Calculated properties

r²SCAN run on KBaRhF6 (F-43m) finished: occupation n_3p per K atom = 6.0, normalized first moment of the occupied K 3p projected density of states about the VBM = -12.10 eV, occupation n_5p per Ba atom = 6.0, normalized first moment of the occupied Ba 5p projected density of states about the VBM = -11.42 eV, occupation n_4d per Rh atom = 7.1, normalized first moment of the occupied Rh 4d projected density of states about the VBM = -1.98 eV
r2SCAN+rVV10 run on (N2H6)(HPO3F)2 (C2/c) finished: occupation n_2p per N atom = 3.8, normalized first moment of the occupied N 2p projected density of states about the VBM = -6.55 eV, occupation n_1s per H atom = 0.4, normalized first moment of the occupied H 1s projected density of states about the VBM = -6.96 eV, occupation n_3p per P atom = 1.1, normalized first moment of the occupied P 3p projected density of states about the VBM = -4.82 eV
r2SCAN+rVV10 run on Cs3Ce2AcSe6 (C2/m) finished: occupation n_5f per Ac atom = 0.4, normalized first moment of the occupied Ac 5f projected density of states about the VBM = -2.26 eV, occupation n_4p per Se atom = 4.8, normalized first moment of the occupied Se 4p projected density of states about the VBM = -2.47 eV
r²SCAN run on V2Fe3Al (Cmmm) finished: occupation n_3d per V atom = 3.9, mean energy of the filled vanadium 3d states measured from the Fermi level = -2.29 eV, occupation n_3d per Fe atom = 6.9, mean energy of the filled iron 3d states measured from the Fermi level = -2.32 eV, occupation n_3p per Al atom = 2.6, mean energy of the filled aluminum 3p states measured from the Fermi level = -3.71 eV
r²SCAN run on BiMg2SbO6 (R3) finished: occupation n_6s per Bi atom = 1.8, normalized first moment of the occupied Bi 6s projected density of states about the VBM = -8.20 eV, occupation n_6p per Bi atom = 1.3, normalized first moment of the occupied Bi 6p projected density of states about the VBM = -4.25 eV, occupation n_5s per Sb atom = 0.7, normalized first moment of the occupied Sb 5s projected density of states about the VBM = -8.26 eV
r²SCAN run on LaCu4Ga8 (I4/mmm) finished: occupation n_4s per Ga atom = 1.1, mean energy of the filled gallium 4s states measured from the Fermi level = -6.63 eV, occupation n_4p per Ga atom = 2.2, mean energy of the filled gallium 4p states measured from the Fermi level = -4.29 eV
r²SCAN run on Au2ZnGa2 (P63/mmc) finished: occupation n_4p per Ga atom = 2.2, mean energy of the filled gallium 4p states measured from the Fermi level = -3.91 eV
r2SCAN+U run on MgV2O4 (Pbcm) finished: occupation n_3d per V atom = 3.2, normalized first moment of the occupied V 3d projected density of states about the VBM = -2.48 eV, occupation n_2p per O atom = 5.1, normalized first moment of the occupied O 2p projected density of states about the VBM = -4.41 eV
r2SCAN+U run on KNiInF6 (P-31c) finished: occupation n_3d per Ni atom = 8.1, normalized first moment of the occupied Ni 3d projected density of states about the VBM = -1.32 eV, occupation n_2p per F atom = 5.7, normalized first moment of the occupied F 2p projected density of states about the VBM = -2.49 eV
r²SCAN run on CaPdPtGa5 (Imm2) finished: occupation n_4d per Pd atom = 9.3, mean energy of the filled palladium 4d states measured from the Fermi level = -3.94 eV, occupation n_5d per Pt atom = 9.0, mean energy of the filled platinum 5d states measured from the Fermi level = -4.05 eV, occupation n_4s per Ga atom = 1.1, mean energy of the filled gallium 4s states measured from the Fermi level = -6.59 eV
r2SCAN+rVV10 run on K4OBrCl (Cmcm) finished: occupation n_3p per Cl atom = 5.8, normalized first moment of the occupied Cl 3p projected density of states about the VBM = -4.25 eV
r²SCAN run on KSr(CO3)F (P-6m2) finished: occupation n_2p per F atom = 5.8, normalized first moment of the occupied F 2p projected density of states about the VBM = -2.90 eV
r2SCAN+rVV10 run on C14H11CrNO2 (P-1) finished: occupation n_2p per C atom = 2.6, normalized first moment of the occupied C 2p projected density of states about the VBM = -6.01 eV, occupation n_2p per O atom = 4.5, normalized first moment of the occupied O 2p projected density of states about the VBM = -6.45 eV
r²SCAN run on Cu2In2Sn (C2/c) finished: occupation n_5s per Sn atom = 1.6, mean energy of the filled tin 5s states measured from the Fermi level = -6.70 eV, occupation n_5p per Sn atom = 2.5, mean energy of the filled tin 5p states measured from the Fermi level = -3.16 eV
r²SCAN run on Ta3Sb2S6 (P6_3/mcm) finished: occupation n_5d per Ta atom = 4.0, occupation n_5s per Sb atom = 1.9, mean energy of the filled antimony 5s states measured from the Fermi level = -8.92 eV, occupation n_5p per Sb atom = 2.8, mean energy of the filled antimony 5p states measured from the Fermi level = -2.92 eV, occupation n_3p per S atom = 4.5
r²SCAN run on AgAsOF4 (P21/c) finished: occupation n_4d per Ag atom = 10, normalized first moment of the occupied Ag 4d projected density of states about the VBM = -0.71 eV, occupation n_4s per As atom = 0.6, normalized first moment of the occupied As 4s projected density of states about the VBM = -11.08 eV, occupation n_4p per As atom = 1.0, normalized first moment of the occupied As 4p projected density of states about the VBM = -7.13 eV
r²SCAN run on Mg5NiAg4 (P4/mmm) finished: occupation n_3d per Ni atom = 9.1, mean energy of the filled nickel 3d states measured from the Fermi level = -1.43 eV, occupation n_4d per Ag atom = 9.9, mean energy of the filled silver 4d states measured from the Fermi level = -5.40 eV
r²SCAN run on Ba2ZnGa7 (P-4m2) finished: occupation n_4p per Ga atom = 2.4, mean energy of the filled gallium 4p states measured from the Fermi level = -3.01 eV
r²SCAN run on BaGa2Al4 (Cmmm) finished: occupation n_3p per Al atom = 2.1, mean energy of the filled aluminum 3p states measured from the Fermi level = -4.10 eV
r²SCAN run on Nb4CTe5 (C2/m) finished: occupation n_4d per Nb atom = 4.2, mean energy of the filled niobium 4d states measured from the Fermi level = -3.06 eV, occupation n_2p per C atom = 3.2, mean energy of the filled carbon 2p states measured from the Fermi level = -4.65 eV, occupation n_5s per Te atom = 1.8, mean energy of the filled tellurium 5s states measured from the Fermi level = -11.62 eV
r²SCAN run on MgPtIn4 (Cmcm) finished: occupation n_5d per Pt atom = 9.1, mean energy of the filled platinum 5d states measured from the Fermi level = -3.70 eV, occupation n_5s per In atom = 1.1, mean energy of the filled indium 5s states measured from the Fermi level = -5.69 eV, occupation n_5p per In atom = 2.2, mean energy of the filled indium 5p states measured from the Fermi level = -3.52 eV
r²SCAN run on Sc6CS5 (C2/m) finished: occupation n_3d per Sc atom = 1.9, occupation n_2p per C atom = 3.5, mean energy of the filled carbon 2p states measured from the Fermi level = -2.97 eV, occupation n_3p per S atom = 4.8, mean energy of the filled sulfur 3p states measured from the Fermi level = -5.34 eV
r2SCAN+U run on ThU8O18 (P-1) finished: occupation n_5f per U atom = 2.7, normalized first moment of the occupied U 5f projected density of states about the VBM = -1.18 eV, occupation n_2p per O atom = 4.7, normalized first moment of the occupied O 2p projected density of states about the VBM = -4.16 eV
r²SCAN run on Ba5Rh2Ag (I4/mcm) finished: occupation n_5p per Ba atom = 6.0, mean energy of the filled barium 5p states measured from the Fermi level = -14.05 eV, occupation n_4d per Rh atom = 9.0, mean energy of the filled rhodium 4d states measured from the Fermi level = -1.66 eV, occupation n_4d per Ag atom = 9.9, mean energy of the filled silver 4d states measured from the Fermi level = -4.75 eV